Calculated properties

Task: estimate the r2SCAN with HSE06 band edges result for interstitial H in Zn2AlO2N (space group Cmc21).
Answer: transition level above valence band (+1/0) 3.26 eV and transition level below conduction band (+1/0) 0.05 eV